Compound & Symmetry & Method & Remark & Energy of mixing from NaRhSe2 and NaInSe2 in the R-3m structure [meV/atom] \\
\hline
Na$_4$InRh$_3$Se$_8$ & R$\bar{3}$m, No. 166 & TPSS & doubtful: it includes the strain energy of another functional's geometry & 14.20 \\